Simulation summary

- disilicon dinitride oxide (Si2N2O) in Cmc2_1, no. 36, (110) surface, film 18.7 angstroms in thickness: MACE-MPA-0 (machine-learned potential) surface formation energy 1.80 J m-2
- Ti3TaAl8 in Cm: GGA-PBEsol lattice constant a 7.794 angstrom, b-axis lattice constant 7.944 angstrom, unit cell dimension c 6.360 angstrom, ρ_calc 4.788 g/cc, average nearest-neighbor distance ⟨d_NN⟩ 2.706 angstrom, conventional unit-cell parameter β 107.8 degrees
- ordered Hf0.25Ti0.75O2 in Cm, no. 8: HSE06 calculated maximum bandgap in the neighbourhood of the Fermi energy 3.815 eV, calculated HOMO-LUMO gap 3.815 eV
- CrZnTe2 in R-3m, (11-20) surface, 7.9 Å film: LDA (remark: not the ground state; doubtful: it includes the strain energy of another functional's geometry) surface formation energy 0.70 J m-2
- copper indium aluminum oxide (Cu2InAlO4) in C2/m, no. 12: GGA-PBEsol lattice constant a 11.50 angstrom, b-axis lattice constant 3.048 angstrom, unit cell dimension c 5.411 angstrom, ρ_calc 5.888 g/cc, average nearest-neighbor distance ⟨d_NN⟩ 1.884 angstrom, conventional unit-cell parameter β 98.26 degrees
- silver aluminum gallium telluride (Ag2AlGaTe4) in I-4, no. 82: GGA-PBEsol formation energy from the elements -0.26 eV atom⁻¹
- cobalt nickel silicide (Co2NiSi6) in I4/mmm, no. 139: SevenNet-l3i5 (machine-learned potential) cell volume per atom 12.9 Å³ per atom
- monoclinic zirconium oxide in P2_1/c, no. 14, (001) surface, film 10.4 angstroms in thickness: GGA-PBE ionisation energy 7.01 eV
- Suzuki-type Li6MgCl8: HSE03 calculated maximum bandgap in the neighbourhood of the Fermi energy 7.323 eV, calculated HOMO-LUMO gap 7.323 eV
- α-gallia in R-3c, no. 167, (0001) surface, film 11.2 angstroms in thickness: LDA electron affinity χ 4.40 eV; vs measured: Ga2O3 (C2/m): electron affinity = 4 eV (approximate)
- PtNiF4 in Cmmm, Cu substituting for Ni, 1 in 4: GGA-PBEsol lattice constant a 6.807 angstrom, b-axis lattice constant 7.031 angstrom, unit cell dimension c 3.164 angstrom, average distance from the dopant site to its 6 nearest neighbors 2.062 angstrom, relative change in volume per atom 0.236 %
- intermetallic ThCoSn in P-62m, no. 189: AM05 (remark: doubtful: it includes the strain energy of another functional's geometry) formation energy from the elements -0.57 eV atom⁻¹